DFT results

At the r2SCAN on HSE06 geometries level, the complex formed by Si at the Hf position and Nb at the Hf position in monoclinic hafnium(IV) oxide (charge -2, spin 1/2, about C1 symmetry, nucleus: Nb with 7 O at 2.09 to 2.30 Å, part of the defect and with the most spin) (remark: not checked against measurements; may be spin-contaminated) shows a ⁹³Nb NQCC of -39.8 MHz.

At the PBEsol on HSE06 geometries level, the complex formed by Si at the Zr position and Nb at the Zr position in monoclinic zirconium(IV) oxide in P21/c, monoclinic (charge -1, spin 1, about C1 symmetry, nucleus: Nb with 7 O at 2.15 to 2.30 Å, part of the defect and with the most spin) (remark: not checked against measurements) shows a ⁹³Nb NQCC of -30.6 MHz.